Calculated properties

| formula | space group | functional | result |
|---|---|---|---|
| Co<sub>2</sub>Fe<sub>5</sub>Ni<sub>5</sub> | C2/m | PET-OMat-S (machine-learned potential) | formation energy -0.02 eV per atom |
| HgMg<sub>3</sub>STe<sub>3</sub> | R3m | MACE-MPA-0 (machine-learned potential) | mean atomic volume 32.4 Å³/atom |
| C<sub>6</sub>H<sub>10</sub>N<sub>2</sub>O<sub>4</sub> | Ibam | r²SCAN+D3(BJ) | hole effective mass (harmonic mean over directions) 3.682 m₀ |
| GaH<sub>6</sub>InMn | P312 | PBEsol+DMFT | largest persistent d-electron local moment in the paramagnet 1.078 μ_B; instantaneous d-shell moment (maximum over sites) 1.905 μ_B; effective mass enhancement 2.544 |